Computed values

When C₃₂H₂₆CuN₈O₁₀ (#2) is calculated with r²SCAN+rVV10, the net magnetization is 0.01 μB per atom.